Simulation summary

r²SCAN ΔSCF on r²SCAN+rVV10 geometries predicts that a C atom (in C2H4O; bonded to H, O and C, and to C of the surface) of reacted MeCHO (turned into C3H7O (with CH3 from the slab, on Si)) on a-SiO2 (4.1 Si-CH3/nm²) (coverage = 0.69/nm2) (remark: its lab check passed, but had no case like this; one small patch, and a learned potential made the glass; other products may be lower) has a C 1s core-level binding energy (CLBE, from the surface's pre-adsorption vacuum level, aligned to one measured peak) of 291.25 eV.